First-principles data

With PBE+U, we obtain for Ba₃Ti₂MnO₉ [P6₃/mmc, #194] a total magnetic moment per atom of 0.20 μB/atom.
With SCAN, we obtain for Co₂GaGe [Fm3̄m, #225] (uniaxial strain ∥ [111]: +2.25%, transverse dimensions constant) a total magnetic moment per atom of 0.37 μB/atom.
Calculations on TaTiCo6 [Pmm2] (-2% biaxial strain in the (001) plane) with r2SCAN meta-GGA (remark: doubtful) yield a total magnetic moment per atom of 0.86 μB/atom.
With SCAN, we obtain for ReFe₂Al [F4̄3m, #216] (in the MnFe₂Al lattice) (remark: doubtful) a total magnetic moment per atom of 0.94 μB/atom.
With r2SCAN meta-GGA, we obtain for Mn₂CuAu₃ [Cmmm, #65] a total magnetic moment per atom of 0.00 μB/atom.
With MGGAC, we obtain for NiAgB₂Br₈ [P3̄m1, #164] a total magnetic moment per atom of 0.08 μB/atom.
With HSE12s, we obtain for FeCu12In3 [P4/mmm] (+3% uniaxial strain along [100]) a total magnetic moment per atom of 0.21 μB/atom.
Calculations on Fe₇Ni₃ [C2/m, #12] (uniaxial strain ∥ [001]: +2%, transverse dimensions constant) with BEEF-vdW yield a total magnetic moment per atom of 1.94 μB/atom. Experimentally, unstrained Fe0.7Ni0.3 (alloy, fcc, Fm-3m) has a saturation moment per atom of 1.16 μB (powder, 5 K, 5 μm single-crystal particles, magnetization curve extrapolation).
Calculations on RbLiIrF₆ [P312, #149] with r2SCAN meta-GGA yield a total magnetic moment per atom of 0.11 μB/atom.
With v2-sregTM, we obtain for Na2LiVH6 [Fm-3m] a total magnetic moment per atom of 0.20 μB/atom.
Calculations on MnCo4Ga5 [P4/mmm] with AM05 yield a total magnetic moment per atom of 0.23 μB/atom.
Calculations on BaLuCuFeO₅ [P4mm, #99] with PBEsol+SOC (remark: not the ground state) yield a total magnetic moment per atom of 0.51 μB/atom.
With HSE03, we obtain for FeGeAl [I4mm] a total magnetic moment per atom of 0.33 μB/atom.
With r²SCAN0, we obtain for Cs₂BaIrO₄ [I4̄m2, #119] (remark: not the ground state) a total magnetic moment per atom of 0.00 μB/atom.
Calculations on MnAl [P4/mmm] (spins up-up-down) with HSE06 hybrid DFT yield a total magnetic moment per atom of 0.44 μB/atom.
With GGA-PBEsol, we obtain for Ni2Cu [P-3m1] (+1.5% biaxial strain in the (0001) plane, other dimensions held) a total magnetic moment per atom of 0.30 μB/atom.
With DSH, we obtain for Rb2MgMnF6 [P4/mmm] (+1.5% biaxial strain in the (001) plane, other dimensions held) (remark: not the ground state) a total magnetic moment per atom of 0.50 μB/atom.
With r²SCAN+D3(BJ), we obtain for BiVSe4 [C2/m] a total magnetic moment per atom of 0.14 μB/atom.
With r2SCAN meta-GGA, we obtain for YCr2AlO6 [R3] (R3 order with 62% unlike pairs) (remark: not the ground state) a total magnetic moment per atom of 0.60 μB/atom.
Calculations on C₁₂H₁₂Br₂Cl₂CuN₂ [P1̄, #2] with DFT-LDA yield a total magnetic moment per atom of 0.00 μB/atom.
Calculations on Fe₄Cd₃Ge [P4/mmm, #123] with GGA-PBEsol yield a total magnetic moment per atom of 0.91 μB/atom.
Calculations on Li₂PbMnCl₆ [P1̄, #2] (magnetic ordering: UUD) with HSE06+SOC yield a total magnetic moment per atom of 0.17 μB/atom.
With r2SCAN meta-GGA, we obtain for FeCo15Ni4 [P4/mmm] (at 2.5 GPa) a total magnetic moment per atom of 1.64 μB/atom.
Calculations on TiMnTe₄ [C2/m, #12] (at 8 GPa) with HSE06 hybrid DFT yield a total magnetic moment per atom of 0.56 μB/atom.
With mTASK, we obtain for rhombohedral bismuth ferrite (biaxial ε_∥ = -2%, (112̄0) plane) a total magnetic moment per atom of 0.00 μB/atom. When BiFeO3 (perovskite) is measured, the saturation moment per atom is 0.01 μB (in a saturating field, 5 K, weak ferromagnetism of canted antiferromagnet, epitaxial film, SQUID magnetometry).
Calculations on Fe₂PdNi₅ [Pbam, #55] (biaxial ε_∥ = +0.5%, (001) plane) with GGA-PBEsol yield a total magnetic moment per atom of 1.18 μB/atom.
Calculations on FeNi₄Zn₂Sn [P4/mmm, #123] with r2SCAN meta-GGA (remark: not the ground state) yield a total magnetic moment per atom of 0.60 μB/atom.
Calculations on uranium diantimonide [P4/nmm, #129] with vdW-DF-cx+SOC yield a total magnetic moment per atom of 0.00 μB/atom.
Calculations on Hf₃FeCo₂ [P3̄m1, #164] ([112̄0], [11̄00] shear strain component = +6.75%) with r2SCAN meta-GGA yield a total magnetic moment per atom of 0.35 μB/atom.
With HISS, we obtain for CdGd3O [R-3m] (-2% uniaxial strain along [0001]) a total magnetic moment per atom of 0.00 μB/atom.
Calculations on Co2Fe3Ni2 [R3m] with r2SCAN meta-GGA yield a total magnetic moment per atom of 1.84 μB/atom.
With HSE06 hybrid DFT, we obtain for SrNiYTaO₆ [F4̄3m, #216] a total magnetic moment per atom of 0.20 μB/atom.